Simulation summary

compound; symmetry; theory; volume [Å³/atom]
monoclinic O6SiTi2; C2; MACE-MPA-0 (machine-learned potential); 17.3